Within RPBE, Ni on the Ru site at the Σ3 (111)[1-10] symmetric tilt grain boundary of CsCl-type RuAl (1.62 solute atoms per nm²) (remark: not checked against measurements; the solute's site lies off the boundary plane) is found to have a lowest segregation energy relative to the same kind of site in bulk RuAl (negative if bound) of 0.15 eV.